First-principles data

According to r²SCAN+rVV10, LaBr3(ClO2)2 (P2/m) (remark: without LO-TO splitting) has a highest optical phonon frequency at Γ of 834 cm^-1.

According to r²SCAN+rVV10, CsGeTaS5 (P1, #1) (remark: without LO-TO splitting) has a highest optical phonon frequency at Γ of 446 cm^-1.

According to r²SCAN, NaAlGeO4 (I-4) (remark: without LO-TO splitting) has a highest optical phonon frequency at Γ of 889 cm^-1.

At the r²SCAN level, SrC4O4 (I4/mcm, #140) (remark: without LO-TO splitting) shows a highest optical phonon frequency at Γ of 1829 cm^-1.

According to r²SCAN+rVV10, PdSiSe (P213, #198) (remark: without LO-TO splitting) has a highest optical phonon frequency at Γ of 355 cm^-1.

According to r²SCAN+rVV10, Rb2HgTe2 (C2/m, #12) (remark: without LO-TO splitting) has a highest optical phonon frequency at Γ of 207 cm^-1.

According to HSE06, Y2Zr3O9 (P1, #1) (remark: without LO-TO splitting) has a highest optical phonon frequency at Γ of 810 cm^-1.

According to r²SCAN, Na2Al2O(BO3)2 (C2, #5) (remark: without LO-TO splitting) has a highest optical phonon frequency at Γ of 1291 cm^-1.

According to r²SCAN, Nd2Ti2O5Se2 (C2/m, #12) (remark: without LO-TO splitting) has a highest optical phonon frequency at Γ of 851 cm^-1.

At the r²SCAN+rVV10 level, PdP4S5 (P21/m) (remark: without LO-TO splitting) shows a highest optical phonon frequency at Γ of 489 cm^-1.

At the r²SCAN+rVV10 level, β-B2O3 (Cmc21, #36) (remark: without LO-TO splitting) shows a highest optical phonon frequency at Γ of 1261 cm^-1.

At the r²SCAN level, Ca2NiTiO6 (C2/m, #12) (remark: without LO-TO splitting) shows a highest optical phonon frequency at Γ of 792 cm^-1.